First-principles data

Q: What does PBEsol give for Mo at the Σ27 (115)[1-10] symmetric tilt grain boundary in fcc Cu (substituting for Cu, 1.0 solute atoms per nm²) (remark: may depend on the cell's size; the functionals differ on the solute's moment)?
A: The Mo solute magnetic moment is 0.00 μB.